* lithium nickel gallium oxide (LiNi₈Ga₃O₁₆) (C2), (0 0 1) face: r2SCAN meta-GGA adsorption energy of OH by r2SCAN 0.76 eV, adsorption energy of OOH by r2SCAN 3.59 eV, adsorption energy of OH less that of OOH by r2SCAN -2.82 eV